alpha-Al2O3, Sb_Al center, charge -2 by r2SCAN (remark: such values missed their lab check, which had only other elements) -> Al 2p XPS binding energy shift from the pristine host (initial-state approximation, one atom 2.7 Å away from the defect center) -0.45 eV, initial-state ΔE_B(Al 2p) w.r.t. perfect crystal (avg. of 3 atoms at r = 3.0 Å from defect center, lower-valued of 2 site types at this r) -0.71 eV, initial-state Al 2p core-level binding energy shift relative to the pristine crystal, averaged over 2 atoms at 3.0 Å from the defect center (higher value of 2 inequivalent site types at that distance) -0.58 eV, Al 2p XPS binding energy shift from the pristine host (initial-state approximation, one atom 3.2 Å away from the defect center) -1.18 eV